According to RPBE//r2SCAN+rVV10, the reaction GeH3Cl(g) → GeH3* + Cl* (dissociative adsorption) at the two atoms of one dimer (bare Si and bare Si) on otherwise H-covered Si(001)-2×1 (2.36 nm² cell) (remark: r2SCAN+rVV10 missed its lab check on barriers) has an energy barrier relative to the adsorbed reactants of 0.08 eV, a barrier height measured from the separated reactants of 0.10 eV and a reverse barrier of 2.22 eV.